First-principles data

compound, symmetry, case, theory, result
CoAgCu3, I4mm, -, r2SCAN, mean density of states in a window of roughly ±0.4 eV centred on EF 0.536 states/eV per atom; spin polarization near EF -52.72 %; maximum spin magnetic moment on a single atom 1.885 Bohr magnetons
CaCoMnGe2, No. 119, "neutral point defect Ge_Mn, 25-atom supercell", PBEsol, mean density of states in a window of roughly ±0.4 eV centred on EF 0.654 states/eV per atom; spin polarization near EF -15.79 %; total spin moment per cell 9.621 Bohr magnetons; maximum spin magnetic moment on a single atom 2.264 Bohr magnetons